* TaMoSSe3 (#156), at a (0001) biaxial strain of +1%: MS2 (remark: doubtful) density of states within about 0.4 eV of the Fermi level 0.365 states/eV per atom
* rock-salt lanthanum phosphide (#225): PBEsol density of states within about 0.4 eV of the Fermi level 0.157 states/eV per atom
* ordered Hf0.5Zr0.5N (#123): vdW-DF-cx density of states within about 0.4 eV of the Fermi level 0.309 states/eV per atom
* ordered ZrTe1.5Se0.5, sheet: PBEsol density of states within about 0.4 eV of the Fermi level 0.275 states/eV per atom, energy of mixing from ZrSe2 and ZrTe2 as such sheets 0.056 meV/atom
* TaNbCo3Cu3 (#187), Mn at the Cu position (MnCu), with 16.7% manganese: r²SCAN density of states within about 0.4 eV of the Fermi level 0.618 states/eV per atom
* AuInSn2 (#187), Zn at the Au position (ZnAu), with 12.5% zinc: WC density of states within about 0.4 eV of the Fermi level 0.458 states/eV per atom
* HfNi4As2 (#136): LDA density of states within about 0.4 eV of the Fermi level 0.705 states/eV per atom
* W3MoS4Te4 (Pm): PBEsol density of states within about 0.4 eV of the Fermi level 0.314 states/eV per atom
* Ti4InAlN2 (#187), neutral Ti monovacancy (VTi) (site 1 of 2), 32 atoms/cell: PBE density of states within about 0.4 eV of the Fermi level 0.471 states/eV per atom
* Ti4Ni4Ge2PtSi (#6): PBEsol density of states within about 0.4 eV of the Fermi level 0.732 states/eV per atom, energy of mixing from Ti2Ni2GeSi and Ti2Ni2GePt in the Pmn21 structure 0.121 meV/atom
* fluorite-type platinum dialuminide, neutral O interstitial (O(i)), 24 atoms/cell: PBEsol density of states within about 0.4 eV of the Fermi level 0.357 states/eV per atom
* Fe2CoNi (#123), Cu at the Co position (CuCo), with 25% copper: PBE density of states within about 0.4 eV of the Fermi level 1.097 states/eV per atom, spin polarisation near the Fermi level -70.86 %, net spin moment of the cell 29.8 μB, largest spin moment on one atom 2.738 μB
* TiMoN2 (#187): PBE density of states within about 0.4 eV of the Fermi level 0.340 states/eV per atom
* CrNb3S6 (P6322), neutral Cr-on-Nb antisite (site 2 of 2), 40-atom cell: AM05 density of states within about 0.4 eV of the Fermi level 0.294 states/eV per atom, spin polarisation near the Fermi level 51.72 %, net spin moment of the cell 13.12 μB, largest spin moment on one atom 2.825 μB
* Ta2WNb3C3N3 (#157): r²SCAN density of states within about 0.4 eV of the Fermi level 0.342 states/eV per atom
* SrAl2Si2 (#164), Ga at the Al position (GaAl), 1 of 12 replaced: r²SCAN density of states within about 0.4 eV of the Fermi level 0.110 states/eV per atom
* PdNiSi2 (#26): LDA density of states within about 0.4 eV of the Fermi level 0.271 states/eV per atom
* LaFe4Sb12 (Im-3), neutral Fe vacancy, 34-atom cell: PBEsol density of states within about 0.4 eV of the Fermi level 0.421 states/eV per atom
* IrCu5Al6 (#47), neutral Cu monovacancy (VCu) (next to 8 Al and 6 Cu), 24 atoms/cell: PBEsol density of states within about 0.4 eV of the Fermi level 0.259 states/eV per atom
* Ce2RuFeSi2 (#115): r²SCAN (remark: doubtful) density of states within about 0.4 eV of the Fermi level 1.157 states/eV per atom, spin polarisation near the Fermi level 49.35 %, largest spin moment on one atom 0.750 μB
* TiMoCN (#156), Si at the C position (SiC) (site 2 of 2), 1 of 8 replaced: LDA density of states within about 0.4 eV of the Fermi level 0.503 states/eV per atom
* MgAl3 (Cmmm): PBEsol (remark: doubtful: the k-mesh, or the interpolation on it, may be too coarse) density of states within about 0.4 eV of the Fermi level 0.353 states/eV per atom
* HfMoWTiO8 (Pmmm): MS2 density of states within about 0.4 eV of the Fermi level 0.350 states/eV per atom, spin polarisation near the Fermi level 49.98 %, largest spin moment on one atom 1.870 μB
* HfSnS2Se2, Sb substituting for Sn in a sheet, 25% Sb: r²SCAN density of states within about 0.4 eV of the Fermi level 0.106 states/eV per atom